Computed values

BaCaTa2O6 in P4/mmm, neutral Ta vacancy, 40-atom cell, from the pure elements
functional: r²SCAN+D3(BJ)+SOC
energy of formation: -0.70 eV